Relaxed structures from a DFT study of the aqueous cleavage of the Al-O bond of Al(OH)2(H2O)-OAl(OH)2(H2O) (a cluster model of Al2O3) by H2PO4⁻; 3 further explicit waters

They can include metastable forms and fragments. Learned potentials proposed many of the starting structures.

An intermediate (2 Al, 16 H, 14 O and 1 P atoms, charge -1, singlet), relaxed in B3LYP-D4 in a continuum of water:
33
pbc="F F F"
O 0.686 -0.288 -4.17
Al 0.922 -0.082 -2.451
O 0.709 1.639 -2.008
O 2.452 -0.723 -1.91
O -0.445 -0.83 -1.533
Al -1.303 -0.325 0.116
O -2.899 -0.851 -0.546
O -0.939 -2.097 0.914
O -2.161 0.241 1.799
O 2.71 -0.304 0.902
P 1.649 0.733 1.251
O 1.911 2.057 0.361
O 0.265 0.227 0.826
O 1.666 1.19 2.694
O -1.526 1.533 -0.616
O 1.616 -2.749 0.878
O -0.806 1.731 3.492
H 1.108 -1.042 -4.603
H 0.927 2.315 -2.665
H 2.639 -0.622 -0.954
H -1.461 -2.827 0.546
H -3.562 -1.129 0.098
H 0.027 -2.384 0.891
H -1.662 0.846 2.434
H -3.079 0.55 1.759
H 1.526 1.971 -0.556
H 1.846 -3.138 0.021
H -1.023 -1.407 -2.053
H -2.313 1.624 -1.176
H 2.068 -1.856 0.886
H -0.956 2.677 3.349
H 0.147 1.572 3.22
H -0.738 1.75 -1.198

An intermediate (2 Al, 16 H, 14 O and 1 P atoms, charge -1, singlet), relaxed in B3LYP-D4 in a continuum of water:
33
pbc="F F F"
O 0.627 -0.425 -2.789
Al -0.378 1.003 -2.53
O -1.596 1.324 -3.744
O 0.665 2.419 -2.403
O -1.189 0.594 -0.975
Al -0.553 -0.374 0.567
O -2.175 -1.203 0.73
O 0.146 -1.79 -0.61
O 0.136 -1.373 2.121
O 3.004 1.427 1.74
P 1.828 1.715 0.829
O 2.453 2.326 -0.514
O 1.105 0.408 0.412
O 0.804 2.696 1.401
O 2.409 -0.674 3.244
O -2.111 -3.323 -0.817
O -1.134 1.09 1.766
H 1.508 -0.329 -3.173
H -2.284 0.66 -3.886
H 0.432 -1.39 -1.488
H 0.251 3.291 -2.462
H -2.509 -1.329 1.627
H -0.531 -2.479 -0.819
H -0.484 -1.601 2.829
H 1.007 -1.106 2.557
H 1.769 2.405 -1.257
H -2.079 -4.137 -0.293
H -2.152 0.696 -0.96
H 2.703 0.112 2.693
H -2.282 -2.583 -0.156
H -2.013 1.451 1.574
H -0.459 1.858 1.688
H 3.08 -1.358 3.1

The products' complex (2 Al, 16 H, 14 O and 1 P atoms, charge -1, singlet), relaxed in B3LYP-D4 in a continuum of water:
33
pbc="F F F"
O 0.707 1.619 -2.957
Al -0.694 0.55 -3.01
O -2.091 1.271 -2.223
O -0.298 -0.843 -1.897
O -1.118 -0.019 -4.602
Al -1.171 0.029 1.339
O -2.036 0.552 2.791
O -1.706 -1.257 0.2
O -0.126 -1.274 2.39
O 1.835 -0.56 -0.515
P 1.734 0.739 0.294
O 2.004 1.955 -0.709
O 0.274 0.935 0.791
O 2.728 0.864 1.421
O 1.319 -2.837 0.779
O 1.801 -0.03 3.762
O -2.274 1.333 0.349
H 1.305 1.629 -3.716
H -2.521 2.029 -2.641
H 0.607 -0.765 -1.418
H -0.947 -1.048 -1.122
H -1.829 0.064 3.598
H -1.51 -2.167 0.46
H 0.403 -1.929 1.852
H 0.539 -0.835 2.994
H 1.511 1.852 -1.588
H 1.477 0.726 4.275
H -0.416 -0.353 -5.177
H 1.608 -2.03 0.271
H 2.188 0.363 2.928
H -3.218 1.306 0.565
H -2.21 1.324 -0.667
H 2.125 -3.191 1.183

The reactants' complex (2 Al, 16 H, 14 O and 1 P atoms, charge -1, singlet), relaxed in B3LYP-D4 in a continuum of water:
33
pbc="F F F"
O -2.159 -1.114 -2.122
Al -1.772 0.097 -0.901
O -1.403 1.601 -1.753
O -2.98 0.22 0.369
O -0.242 -0.258 -0.043
Al 1.552 0.351 -0.041
O 1.023 1.625 1.336
O 3.279 0.856 0.039
O 1.909 -1.011 1.331
O -0.467 0.876 3.215
P -1.055 -0.538 3.331
O -2.618 -0.448 2.91
O -0.395 -1.476 2.289
O -1.045 -1.092 4.735
O 0.183 -1.665 -3.285
O 1.127 1.665 -1.434
O 1.909 -0.98 -1.434
H -2.6 -1.924 -1.833
H -1.772 1.742 -2.635
H -3.914 0.184 0.125
H 3.636 1.291 -0.746
H 1.773 2.079 1.75
H -2.753 -0.185 1.952
H 2.607 -0.776 1.961
H 1.073 -1.253 1.867
H 0.399 1.297 2.108
H -0.414 -0.77 0.803
H -0.727 -1.492 -2.909
H 0.248 -1.098 -4.068
H 1.457 2.558 -1.253
H 0.133 1.751 -1.65
H 2.772 -0.9 -1.868
H 1.236 -1.214 -2.15
